Q: What does r²SCANh give for ZnGa3AsTe4 in P1 (on the lattice of ZnIn3AsTe4)?
A: The theoretical lowest direct bandgap is 1.258 eV.

Q: What does SCAN give for Ba2Au6SiGe in P4mm?
A: The density of states within about 0.2 eV of the Fermi energy is 0.456 states/eV per atom.

Q: What does HSE give for Cs3SbO4 in Imm2, no. 44 (remark: doubtful: two programs disagree under PBEsol)?
A: The volume is 27.2 Å³/atom.

Task: estimate the M06-SX result for PtAgCuAl5 in P3m1, no. 156.
Answer: density of states within about 0.2 eV of the Fermi energy 0.181 states/eV per atom